Calculations on an In atom (with a share of the trapped electrons; neighbours O at 2.03, 2.19 and 2.20 Å; nearest metal In at 2.77 Å; 1.98 Å from the defect) at an O vacancy (charge 0; the missing O was bonded to 3 In and 1 Zn; nearest metals In at 1.5 Å, In at 2.0 Å, Zn at 2.8 Å, In at 2.8 Å and In at 3.3 Å) in amorphous InGaZnO4 of low density (5.24 g/cm³) with r²SCAN (remark: not checked against measurements; a learned potential made the glass; with the core hole its sign may differ) yield an initial-state indium 1s core-electron binding energy minus its mean value in the film without defects of 0.18 eV and an initial-state ΔBE(In 1s) vs. the same atom without the defect of 0.16 eV.